DFT results

rev-vdW-DF2 run on BN in Fmm2, orthorhombic, (010) in-plane biaxial strain of +3% finished: distance from B to its farthest first-shell neighbor = 1.494 Å, strain along the (010) plane normal = 0.136 %